Computed values

Compound & Space group & System & Method & Remark & Result \\
\hline
Si(100)-(2×1):H,OH with one of each on every dimer and all OH along the same edge of the row & - & surface Si atom (bonded to H and 2 Si, and to C of the adsorbate; 1.4 Å below the adsorbate-free surface's top heavy atom) beside reacted C2H2 (inserted into a surface Si-Si bond), at a coverage of 0.85/nm² & r2SCAN ΔSCF on r2SCAN+rVV10 geometries & the surface is metastable, as it has a lower form; other products may be lower & core-level Si 2p3/2 binding energy (from the vacuum level of the adsorbate-free surface, calibrated to one measured line) 104.02 eV; core-level Si 2p3/2 binding-energy shift (relative to the substrate's own line) 0.45 eV; initial-state part of the Si 2p3/2 shift (relative to the substrate's own line) -0.07 eV; final-state (screening) part of the Si 2p3/2 shift (relative to the substrate's own line) 0.52 eV \\
a bilayer of GaSe-type GaInS2 (S-In-Ga-S from the bottom) on HfSe2 in AbC CbbC stacking & - & sites lettered from the bottom, anions in capitals, strained to a common lattice & rev-vdW-DF2 & not checked against measurements & electrostatic potential step (vacuum above minus below) 379.5 mV \\
tantalum hemicarbide & P-3m1 & Ru_i diffusion & optB86b-vdW on r2SCAN geometries & not checked against measurements & migration barrier (within the (001) plane) 2.97 eV; upper bound on the migration barrier (in all three dimensions) 3.59 eV \\
IrF6 adsorbed on Ir(211) precovered with 11.0 F per nm² & - & 1.09 nm² cell & rev-vdW-DF2 & the layer rearranges into a higher form than its reference, and a lower one may exist & net Bader charge on the adsorbate -0.78 e; work function change on adsorption 0.53 eV; highest harmonic wavenumber of the adsorbate 662 cm-1 \\
the gas-phase dissociative electron attachment e⁻ + Hf(allyl)(NMe2)3 → Hf(NMe2)3⁻ + allyl & - & - & ωB97M-V//ωB97X-D3(BJ) & not checked against measurements & thermochemical threshold energy at 0 K 2.96 eV \\
interstitial H near the a-La2O3/a-SiO2 interface & - & depth of 5.3 Å in amorphous La2O3 from interface 2, 1 O neighbor(s) in charge state +1, 3 La neighbor(s) in charge state -1, EF = E_VBM of a-La2O3, referenced to molecular H2 & DFT (r2SCAN) & one site in one model; the H stays a proton, with its electrons on the stack's own atoms; not converged with the cell's size; not checked against measurements & formation energy (charge 0) 0.88 eV \\
planar-constrained hexagonal h-AlN with 16.7% of the cations replaced by Mg and 16.7% by Zr & - & epitaxially strained to the (0001) plane of the wurtzite phase at 0% biaxial strain, single Al32Mg8Zr8N48 SQS & HSE06 on r2SCAN+rVV10 geometries & this method missed its lab check & computed band gap (counting any defect levels) 1.66 eV \\
gaseous AsCl2(OiPr) & - & name: dichloro(isopropoxy)arsine & ωB97X-D3(BJ) & - & zero-point energy 2.782 eV \\
SiCl3 adsorbed on Si-terminated Mo3Si(110) precovered with 5.9 Si per nm² & - & 1.35 nm² cell & optB88-vdW//rev-vdW-DF2 & the same calculation in rev-vdW-DF2 missed its lab check on clean surfaces & formation energy (against HCl(g), SiH4(g) and H2(g)) -3.10 eV; change in adsorption energy from the clean surface (positive if weaker) 0.73 eV \\
InAl3P4 & P-43m & Sn at the In position, alloy with an ordered atomic arrangement & HSE06 + a hydrogenic model with r2SCAN's band mass & the host's gap may be too narrow; this method missed its lab check & transition level above valence band (+1/0) 2.32 eV; transition level below conduction band (+1/0) 0.08 eV \\
monoclinic hafnia & - & pair made of an O-site vacancy and Ba at the Hf position, lowest formation energy configuration for each q & hybrid DFT (HSE06) & not checked against measurements & relaxation volume (charge 0) 9.3 Å³; slope of the formation energy with tensile biaxial strain in the (001) plane (charge 0) -212 meV/%; slope of the formation energy with tensile strain under uniaxial stress along [100] (charge 0) -13 meV/% \\
monoclinic zirconium dioxide & - & C at the O position, at the O site with 3 Zr neighbors (average distance 2.09 Å), spin moment 1 μB in the +3 charge state and 2 μB in the +2 charge state & DD-r2SCAN & it has rearranged away from the named sites; one charge is never the lowest (negative U); the spin is unsure; the carrier changes its orbital on the way; one vibration describes it poorly; from an extrapolated curve; such barriers missed their lab check, and real ones can be far lower & Marcus capture barrier (electron capture at charge +3) 0.00 eV \\
CoCp(CO)2 adsorbed on α-cristobalite SiO2(101) with 4.9 F per nm² & - & molecularly adsorbed at 0.61 per nm² & r2SCAN+rVV10 & - & deformation energy of the surface 0.01 eV; deformation energy of the adsorbate 0.01 eV; interaction energy of the deformed adsorbate and surface -0.63 eV; nonlocal dispersion term of the adsorption energy -0.34 eV \\
bare Mo(110) & - & band of the C-H stretch of CH3 bonded to Mo and Si (the highest in wavenumber of 3 such; 2 modes per cell) at the reacting site before the step F* + SiMe3* → SiMe3F (earlier: SiMe3F dissociates at its bond to F), 1.1 nm² cell & r2SCAN+rVV10 & - & mean length of the stretching bonds 1.094 Å; Cartesian force constant between the bond's two atoms (along the bond) 30.3 eV/Å² \\
the first intermediate in the aqueous cleavage of the Si-O bond of SiF3-OSi(OH)3 (a cluster model of SiO2) by acid hydrolysis with H3O⁺ & - & 2 further explicit waters, etchant at 1 mol/L, associative path; at this point: adduct & ωB97M-V/SMD//B3LYP-D4 & - & Si-O Wiberg bond order (bond to the leaving group) 0.69; intrinsic atomic orbital charge on the central Si 2.06 e; intrinsic atomic orbital charge on the leaving O -1.03 e \\
reaction CHC(CF3)O* + O* → CC(CF3)O* + OH* on the Rh(100) surface & - & - & RPBE//rev-vdW-DF2 & - & activation barrier from the separately adsorbed reactants 0.86 eV \\